First-principles data

1. TaCoB2 [#62], at the r2SCAN equilibrium geometry, lattice constants ordered b < a < c: DFT-r2SCAN G/A (ballistic) across (001) 0.268 ×10¹⁵ S/m², G/A (ballistic) across (100) 0.216 ×10¹⁵ S/m², G/A (ballistic) across (010) 0.256 ×10¹⁵ S/m², G/A (ballistic) across (110) 0.258 ×10¹⁵ S/m², G/A (ballistic) across (101) 0.250 ×10¹⁵ S/m², G/A (ballistic) across (011) 0.262 ×10¹⁵ S/m²
2. CsCl-type LuMg, cell and coordinates from the r²SCAN meta-GGA: DFT-PBEsol G/A (ballistic) across (001) 0.691 ×10¹⁵ S/m², G/A (ballistic) across (110) 0.733 ×10¹⁵ S/m², G/A (ballistic) across (111) 0.696 ×10¹⁵ S/m²
3. Ti2Rh6B [#225], cell and coordinates from the r²SCAN meta-GGA: DFT-PBEsol G/A (ballistic) across (001) 0.681 ×10¹⁵ S/m², G/A (ballistic) across (110) 0.678 ×10¹⁵ S/m², G/A (ballistic) across (111) 0.704 ×10¹⁵ S/m²
4. MgAg2In [#225]: DFT-PBEsol (remark: not checked against measurements; the lattice has imaginary phonons at 295 K in one or more functionals) G/A (ballistic) across (001) 0.635 ×10¹⁵ S/m², G/A (ballistic) across (110) 0.624 ×10¹⁵ S/m², G/A (ballistic) across (111) 0.648 ×10¹⁵ S/m², direction-averaged specific Sharvin conductance 0.634 ×10¹⁵ S/m²
5. Nb3Ga2 [#127], cell and coordinates from the r²SCAN meta-GGA: DFT-HSE06 G/A (ballistic) across (001) 0.559 ×10¹⁵ S/m², G/A (ballistic) across (100) 0.330 ×10¹⁵ S/m², G/A (ballistic) across (110) 0.314 ×10¹⁵ S/m², G/A (ballistic) across (101) 0.511 ×10¹⁵ S/m², G/A (ballistic) across (111) 0.476 ×10¹⁵ S/m²
6. Ba3Sn5 [#63], at the r2SCAN equilibrium geometry, lattice constants ordered b < a < c: LAK G/A (ballistic) across (001) 0.199 ×10¹⁵ S/m², G/A (ballistic) across (100) 0.160 ×10¹⁵ S/m², G/A (ballistic) across (010) 0.188 ×10¹⁵ S/m², G/A (ballistic) across (110) 0.181 ×10¹⁵ S/m², G/A (ballistic) across (101) 0.182 ×10¹⁵ S/m², G/A (ballistic) across (011) 0.197 ×10¹⁵ S/m²
7. BaGaGe [P63/mmc], r2SCAN structure: DFT-HSE06 G/A (ballistic) across (0001) 0.275 ×10¹⁵ S/m², G/A (ballistic) across (10-10) 0.302 ×10¹⁵ S/m², G/A (ballistic) across (11-20) 0.301 ×10¹⁵ S/m², G/A (ballistic) across (10-11) 0.301 ×10¹⁵ S/m²
8. TaReSi [#46], geometry optimized at the r²SCAN level, axis convention c < a < b: LAK G/A (ballistic) across (001) 0.106 ×10¹⁵ S/m², G/A (ballistic) across (100) 0.140 ×10¹⁵ S/m², G/A (ballistic) across (010) 0.160 ×10¹⁵ S/m², G/A (ballistic) across (110) 0.145 ×10¹⁵ S/m², G/A (ballistic) across (101) 0.143 ×10¹⁵ S/m², G/A (ballistic) across (011) 0.134 ×10¹⁵ S/m²
9. CaRhIn [#62], at the r2SCAN equilibrium geometry, lattice constants ordered b < a < c: r2SCAN+SOC G/A (ballistic) across (111) 0.517 ×10¹⁵ S/m²
10. zirconium monochloride [#166], cell and coordinates from the r²SCAN meta-GGA: DFT-PBEsol (remark: without dispersion, so weakly bound layers or chains may lie too far apart; the lattice has imaginary phonons at 295 K in one or more functionals) G/A (ballistic) across (0001) 0.0107 ×10¹⁵ S/m², G/A (ballistic) across (10-10) 0.117 ×10¹⁵ S/m², G/A (ballistic) across (11-20) 0.117 ×10¹⁵ S/m², G/A (ballistic) across (10-11) 0.116 ×10¹⁵ S/m²
11. L21 Cu2TiAl, cell and coordinates from the r²SCAN meta-GGA: DFT-r2SCAN G/A (ballistic) across (001) 0.605 ×10¹⁵ S/m², G/A (ballistic) across (110) 0.646 ×10¹⁵ S/m², G/A (ballistic) across (111) 0.691 ×10¹⁵ S/m²
12. LaPdSb [#194], cell and coordinates from the r²SCAN meta-GGA: LAK (remark: without dispersion, so weakly bound layers or chains may lie too far apart) G/A (ballistic) across (0001) 0.0279 ×10¹⁵ S/m², G/A (ballistic) across (10-10) 0.0650 ×10¹⁵ S/m², G/A (ballistic) across (11-20) 0.0659 ×10¹⁵ S/m², G/A (ballistic) across (10-11) 0.0600 ×10¹⁵ S/m²
13. BaAl2Si2 [Pnma], r2SCAN structure, axes b < a < c: DFT-r2SCAN (remark: its Fermi surface is small, so slight doping could change this greatly) G/A (ballistic) across (111) 0.0511 ×10¹⁵ S/m²
14. CsGa7 [#166], cell and coordinates from the r²SCAN meta-GGA: DFT-PBEsol G/A (ballistic) across (0001) 0.0693 ×10¹⁵ S/m², G/A (ballistic) across (10-10) 0.203 ×10¹⁵ S/m², G/A (ballistic) across (11-20) 0.204 ×10¹⁵ S/m², G/A (ballistic) across (10-11) 0.200 ×10¹⁵ S/m²
15. ScRu2 [P63/mmc]: RPBE (remark: not checked against measurements) G/A (ballistic) across (0001) 0.930 ×10¹⁵ S/m², G/A (ballistic) across (10-10) 0.573 ×10¹⁵ S/m², G/A (ballistic) across (11-20) 0.594 ×10¹⁵ S/m², G/A (ballistic) across (10-11) 0.703 ×10¹⁵ S/m², direction-averaged specific Sharvin conductance 0.736 ×10¹⁵ S/m²
16. lanthanum nickel carbide [#38], r2SCAN-relaxed structure, a < b < c: r2SCAN+SOC G/A (ballistic) across (111) 0.480 ×10¹⁵ S/m²